First-principles data

Q: What does r2SCAN give for NbVC2 (R-3m)?
A: The V/N is 10.1 Å³/atom.

Q: What does HSE06 give for tetragonal Na₂TlInTe₄ (I4̄)?
A: The V/N is 39.5 Å³/atom.

Task: estimate the r²SCAN+U+rVV10 result for Na3VO4·3H2O (R3).
Answer: V/N 9.2 Å³/atom

Q: What does PBEsol give for rhombohedral CdPoO₃ (R3c)?
A: The V/N is 14.7 Å³/atom.